Simulation summary

At the r2SCAN + Boltzmann transport with a constant mean free path level, ZrCuSn in Pnma (r2SCAN structure, axes b < a < c) (remark: this method missed its lab check; so anisotropic that a polycrystal's value can lie far from the mean) shows an ordinary weak-field Hall coefficient at 295 K (negative if electron-like) (field along a) of 15.1 ×10⁻¹⁰ m³/C, an ordinary weak-field Hall coefficient at 295 K (negative if electron-like) (field along b) of 4.12 ×10⁻¹⁰ m³/C, an ordinary weak-field Hall coefficient at 295 K (negative if electron-like) (field along c) of -2.56 ×10⁻¹⁰ m³/C and an ordinary weak-field Hall coefficient at 295 K (negative if electron-like) (averaged over directions) of 5.57 ×10⁻¹⁰ m³/C. At the r2SCAN+SOC + Boltzmann transport with a constant mean free path level, B2 YAu in Pm-3m (structure optimized with r2SCAN) (remark: the same calculation in r2SCAN missed its lab check) shows an ordinary weak-field Hall coefficient at 295 K (negative if electron-like) of 0.161 ×10⁻¹⁰ m³/C. At the r2SCAN + Boltzmann transport with a constant mean free path level, Nb6Zn7 in R-3m (structure optimized with r2SCAN) (remark: this method missed its lab check; the bands' parts of the mean Hall coefficient nearly cancel, so unequal scattering could change even its sign) shows an ordinary weak-field Hall coefficient at 295 K (negative if electron-like) (field along a) of 5.76 ×10⁻¹⁰ m³/C, an ordinary weak-field Hall coefficient at 295 K (negative if electron-like) (field along c) of -29.8 ×10⁻¹⁰ m³/C and an ordinary weak-field Hall coefficient at 295 K (negative if electron-like) (averaged over directions) of -6.09 ×10⁻¹⁰ m³/C. According to LAK + Boltzmann transport with a constant relaxation time, Hf2NiP in P21/m (at the r2SCAN equilibrium geometry, lattice constants ordered b < a < c) (remark: the same calculation in r2SCAN missed its lab check on Hall coefficients for a constant mean free path; a component's sign depends on the scattering that is assumed; so anisotropic that a polycrystal's value can lie far from the mean) has an ordinary weak-field Hall coefficient at 295 K (negative if electron-like) (averaged over directions) of 4.22 ×10⁻¹⁰ m³/C. At the PBEsol + Boltzmann transport with a constant mean free path level, LiIrIn2 in Fm-3m (structure optimized with r2SCAN) (remark: the same calculation in r2SCAN missed its lab check) shows an ordinary weak-field Hall coefficient at 295 K (negative if electron-like) of 0.699 ×10⁻¹⁰ m³/C. At the r2SCAN + Boltzmann transport with a constant mean free path level, La4Al5Br2 in Cmmm (relaxed using the r2SCAN functional, c the shortest axis and b the longest) (remark: this method missed its lab check; so anisotropic that a polycrystal's value can lie far from the mean) shows an ordinary weak-field Hall coefficient at 295 K (negative if electron-like) (field along a) of -8.27 ×10⁻¹⁰ m³/C, an ordinary weak-field Hall coefficient at 295 K (negative if electron-like) (field along b) of -6.04 ×10⁻¹⁰ m³/C, an ordinary weak-field Hall coefficient at 295 K (negative if electron-like) (field along c) of -6.87 ×10⁻¹⁰ m³/C and an ordinary weak-field Hall coefficient at 295 K (negative if electron-like) (averaged over directions) of -7.06 ×10⁻¹⁰ m³/C. According to r2SCAN + Boltzmann transport with a constant relaxation time, CsCl-type ScPd (structure optimized with r2SCAN) (remark: this method missed its lab check on Hall coefficients for a constant mean free path) has an ordinary weak-field Hall coefficient at 295 K (negative if electron-like) of -0.374 ×10⁻¹⁰ m³/C. According to r2SCAN+SOC + Boltzmann transport with a constant mean free path, Na2In in C2221 (r²SCAN geometry, a < c < b setting) (remark: the same calculation in r2SCAN missed its lab check; its Fermi surface is small, so slight doping could change this greatly) has an ordinary weak-field Hall coefficient at 295 K (negative if electron-like) (field along a) of -77.2 ×10⁻¹⁰ m³/C, an ordinary weak-field Hall coefficient at 295 K (negative if electron-like) (field along b) of -212 ×10⁻¹⁰ m³/C, an ordinary weak-field Hall coefficient at 295 K (negative if electron-like) (field along c) of -344 ×10⁻¹⁰ m³/C and an ordinary weak-field Hall coefficient at 295 K (negative if electron-like) (averaged over directions) of -211 ×10⁻¹⁰ m³/C. At the LAK + Boltzmann transport with a constant mean free path level, NaCl-type YSe (structure optimized with r2SCAN) (remark: the same calculation in r2SCAN missed its lab check; the lattice has imaginary phonons at 295 K in one or more functionals) shows an ordinary weak-field Hall coefficient at 295 K (negative if electron-like) of -2.39 ×10⁻¹⁰ m³/C. At the r2SCAN+SOC + Boltzmann transport with a constant relaxation time level, MgNiGe in Pnma (at the r2SCAN equilibrium geometry, lattice constants ordered b < a < c) (remark: the same calculation in r2SCAN missed its lab check on Hall coefficients for a constant mean free path; the mean Hall coefficient's sign depends on the scattering that is assumed; so anisotropic that a polycrystal's value can lie far from the mean) shows an ordinary weak-field Hall coefficient at 295 K (negative if electron-like) (field along a) of 2.35 ×10⁻¹⁰ m³/C, an ordinary weak-field Hall coefficient at 295 K (negative if electron-like) (field along b) of 0.925 ×10⁻¹⁰ m³/C, an ordinary weak-field Hall coefficient at 295 K (negative if electron-like) (field along c) of 1.75 ×10⁻¹⁰ m³/C and an ordinary weak-field Hall coefficient at 295 K (negative if electron-like) (averaged over directions) of 1.67 ×10⁻¹⁰ m³/C. At the PBEsol + Boltzmann transport with a constant relaxation time level, RbCu4Se3 in P4/mmm (structure optimized with r2SCAN) (remark: the same calculation in r2SCAN missed its lab check on Hall coefficients for a constant mean free path; so anisotropic that a polycrystal's value can lie far from the mean) shows an ordinary weak-field Hall coefficient at 295 K (negative if electron-like) (field along a) of 13.6 ×10⁻¹⁰ m³/C, an ordinary weak-field Hall coefficient at 295 K (negative if electron-like) (field along c) of 2.65 ×10⁻¹⁰ m³/C and an ordinary weak-field Hall coefficient at 295 K (negative if electron-like) (averaged over directions) of 9.95 ×10⁻¹⁰ m³/C. At the PBEsol + Boltzmann transport with a constant relaxation time level, C15 ScIr2 (structure optimized with r2SCAN) (remark: the same calculation in r2SCAN missed its lab check on Hall coefficients for a constant mean free path; the lattice has imaginary phonons at 295 K in one or more functionals; the mean Hall coefficient's sign depends on the scattering that is assumed) shows an ordinary weak-field Hall coefficient at 295 K (negative if electron-like) of -5.27 ×10⁻¹⁰ m³/C.